{"formula": "Cd3 N2", "sg": "P-3m1, #164", "xc": "EV93", "DOS within ~0.2 eV of EF [states/eV per atom]": 0.094}